DFT results

Calculations on GeSe2 in P-3m1 with PBE+D3(BJ) yield a volume of 22.2 Å³/atom.